Simulation summary

With DD-RSH-CAM, we obtain for the neutral O vacancy (V_O) in trigonal ScAcTeO6 in P312, No. 149 (cell size N_atoms = 27) a computed largest spacing between adjacent energy levels near the Fermi level of 5.062 eV and a computed energy separation between the highest filled and lowest empty states of 5.062 eV.
With DFT-PBEsol, we obtain for hexagonal Pd6Sb2P in P-62m, No. 189 (remark: without LO-TO splitting) an ω_max(Γ) of 297 cm-1.
With TM, we obtain for a neutral Mg-on-Sb antisite (5-fold site) in MgLa2Ni4Sb3 in P-4m2 (30-atom cell) a mean density of states in a window of roughly ±0.4 eV centred on E_F of 0.620 states/eV per atom.
With r2SCAN+D3(BJ), we obtain for the (0 1 0) facet of monoclinic ZnCd3S3Se in Cm, No. 8 (thickness t = 6.1 Å) a computed minimum direct band gap of 2.445 eV.
With DFT-r2SCAN, we obtain for a Ge-for-P substitution (Ge_P) in tetragonal VY2PO8 in I-4m2, No. 119 (site fraction 1/4) a net μ_spin per cell of 1 μB and a largest atomic spin magnetic moment of 0.151 μB.
With DFT-HSE06, we obtain for InGa4P2N2Sb in Imm2 a computed bandgap energy of 0.00 eV.
With DFT-PBEsol, we obtain for the neutral In self-interstitial (In_i) in hexagonal InMo3S3 in P63/m, No. 176 (relative to the pure elements, supercell of 28 atoms) a ΔE_f of 1.37 eV.
With DFT-r2SCAN, we obtain for a S-for-N substitution (S_N) in trigonal WCrCN in P3m1, No. 156 (site fraction 1/9) a substitution energy of 1.93 eV.
Calculations on the (1 1 0) facet of tetragonal AgZrHf in P4/mmm, No. 123 (thickness t = 9.0 Å) with DFT-r2SCAN yield a work function φ of 3.79 eV.
Calculations on a Mg-for-Al substitution (Mg_Al) in AlNb2C MAX phase in P63/mmc, No. 194 (site fraction 1/8) with DFT-r2SCAN yield a mean density of states in a window of roughly ±0.4 eV centred on E_F of 0.355 states/eV per atom.
Calculations on tetragonal Pd12PtCuTa2 in I4/mmm, No. 139 with DFT-PBEsol yield a compression modulus of 220 GPa.
With PET-OMat-S (machine-learned potential), we obtain for a Cd-for-Ti substitution (Cd_Ti) in cubic NbTiBa2O6 in Fm-3m, No. 225 (site fraction 1/4) a substitution energy of 4.77 eV.
With SG4, we obtain for GaO in Imm2 a computed minimum direct band gap of 1.517 eV.
With DFT-r2SCAN, we obtain for a W-for-Mo substitution (W_Mo) (next to 2 Mo and 6 Ta) in tetragonal Mo5Ta3 in P4/mmm, No. 123 (site fraction 1/20) a mean density of states in a window of roughly ±0.4 eV centred on E_F of 0.546 states/eV per atom.
Calculations on a neutral Al-on-Pt antisite (Al_Pt) in tetragonal Al2PdPtLa in P4/nmm, No. 129 (relative to the pure elements, supercell of 30 atoms) with MACE-MPA-0 (machine-learned potential) yield a ΔE_f of 1.94 eV.
Calculations on a neutral Pd-on-Mg antisite (Pd_Mg) in hexagonal Pd2HfMg in P63/mmc, No. 194 (cell size N_atoms = 32) with DFT-r2SCAN yield a mean density of states in a window of roughly ±0.4 eV centred on E_F of 0.511 states/eV per atom.